Computed values

Compound  Space group  Functional  Average P-site bond length (4 nearest neighbors) [Å]
In$_3$Al$_2$PSb$_4$  C2, no. 5  r2SCAN  2.497
gallium(III) phosphate (GaPO$_4$)  C2/m, no. 12  r2SCAN  1.626
Bi$_2$TaPO$_8$  P2/c, no. 13  r2SCAN  1.548
InAl7As7P  Cm  HSE06  2.438